At the r2SCAN ΔSCF on r2SCAN+rVV10 geometries level, a Zn atom (bonded to 2 C, and to O and 2 Zn of the surface) of intact adsorbed ZnEt2 on hydroxylated (0001) slab of wurtzite ZnO (bridging OH: 5.6 nm⁻²) (adsorption density 0.92 nm⁻²) (remark: its lab check passed, but had no case like this; the slab has an unscreened polarization field; at best metastable, as a reacted form is lower; a bond of the surface opens) shows a final-state component of the Zn 2p3/2 CLS (referenced to the substrate line) of -0.48 eV.